Simulation summary

| Formula | Symmetry | Case | Method | Remark | Result |
|---|---|---|---|---|---|
| Pt₈Ge | I4/mmm | - | MACE-MPA-0 (machine-learned potential) | - | average volume per atom 15.5 Å³/atom |
| Al₂Ga₂P₃As | C2 | P_As⁰ center, vs. pure elements, 32 atoms/cell | PET-OMat-S (machine-learned potential) | - | defect formation enthalpy ΔH_f -0.24 eV |
| CdPt₅Si | P4/mmm | - | r2SCAN+rVV10+SOC | - | average volume per atom 15.6 Å³/atom |
| InGaSe2 | P3m1 | Br substituting for Se (site 4 of 4), 1 in 16 | HSE03 | - | calculated width of the largest electronic gap close to E_F 0.853 eV; calculated energy gap between occupied and unoccupied states 0.000 eV |
| HgCd₃S₃Se | Cm | - | r2SCAN meta-GGA | - | electron effective mass 0.10 m_0 |
| YFBr2 | - | sheet | GAM | - | ionization potential 7.24 eV |
| IrRhMnSi | F-43m | - | DFT (PBEsol) | - | average volume per atom 13.1 Å³/atom |
| Al₆Cu₃Ag | P3m1 | Pd_Cu center (site 1 of 3), 1 of 12 replaced | PET-OMAD-S (machine-learned potential) | - | ΔE_sub -1.76 eV |
| AlCrTiC | P-6m2 | V_Al⁰ center (next to 6 Al and 6 Cr), vs. pure elements, 32 atoms/cell | r2SCAN meta-GGA | doubtful: the cells may be in different spin or electronic states, so their differences needn't come from the stated change | defect formation enthalpy ΔH_f 1.37 eV |
| SiAs | - | sheet | HISS+SOC | - | calculated width of the largest electronic gap close to E_F 2.726 eV; calculated energy gap between occupied and unoccupied states 2.726 eV |
| Sr3As2 | P-3m1 | (0001) surface, 6.7 Å film | WC | doubtful: it includes the strain energy of another functional's geometry | γ_surf 0.50 J/m2 |
| Ba2SrInGaSn2 | P1 | - | r2SCAN meta-GGA | - | average volume per atom 35.4 Å³/atom |